Computed values

CrFO, 2D slab by HSE => magnetic moment per atom 1.00 Bohr magnetons per atom
CrOCl, sheet, +0.8% biaxial strain in its plane by HSE => magnetic moment per atom 1.00 Bohr magnetons per atom